crystal	space group	system	expt.	functional	remark	calculated band gap Eg [eV]
IrCu3	Cmmm	-	-	DFT-LDA	-	0.0
CuF2	Pbca	-	-	HSEsol	not the ground state	4.1
hexagonal Mo4TaCN4	P-6m2	in the TaNb4CN4 lattice	-	GGA-PBE	-	0.0
germanium selenide (GeSe)	-	2D slab	-	GGA-PBE	-	1.1
Al2B3N5	Cm	-4.5% biaxial strain in the (001) plane, other dimensions held	-	GGA-PBE	-	2.3
trigonal BiRb3SbCl9	P3m1	-	-	GGA-PBE	-	2.8
tetragonal HfSi3C4	P-4m2	in the TiSi3C4 lattice	-	GGA-PBEsol	-	0.4
orthorhombic Ti2Cl3I3	Amm2	[100] axis strained uniaxially by +0.5%	-	optB88-vdW	-	0.0
monoclinic Al2GaInSe6	Cm	+2.4% (001) biaxial strain	-	HSE06@PBE	-	2.0
PF5	P63/mmc	+2.25% shear strain between [1-100] and [0001]	-	rev-vdW-DF2	-	7.0
monoclinic CoCdCl4	C2/m	+2.4% (100) biaxial strain	-	rev-vdW-DF2	-	0.4
monoclinic GeSiO4	P21/c	[001] axis strained uniaxially by +2.25%	-	HSE06@PBE	-	5.0
CaSnZnO3	P4mm	-	-	DFT-LDA	-	0.2
monoclinic Ti2ZrHfO8	P2	-	-	GGA-PBEsol	-	3.1
Sr2HfSnO6	P4/mmm	-	-	HSE06@PBE	-	4.5
SnSi2CGe2	Imm2	-	-	DFT-LDA	-	0.0
cubic CsSnI3	Pm-3m	-	-	PBE0	-	1.4
hexagonal gallium selenide (GaSe)	P63/mmc	+1% (11-20) biaxial strain	unstrained GaSe (phase not stated): band gap 2.02 eV (298 K)	rev-vdW-DF2	-	0.0
rhombohedral SnCaO2	R3m	-	-	HSE06@PBE	-	2.6
CsRbPdIBr5	Imm2	-	-	GGA-PBEsol	doubtful: the gap is so narrow that the bands may be crossed or inverted	0.1
monoclinic Ge4InBi3Te10	Pm	-	-	r2SCAN0	-	1.5
tetragonal CdTeMoO6	P-421m	-	band gap 3.59 eV (tetragonal)	HSE06@PBE	-	4.5
trigonal ZnCdS2	P3m1	-2.4% (0001) biaxial strain	-	mBJ	-	2.8
tetragonal Na4AsI	I4/mmm	-	-	HSE06 hybrid DFT	doubtful: the step to a band edge, which was taken from another method's bands, may not hold here	0.0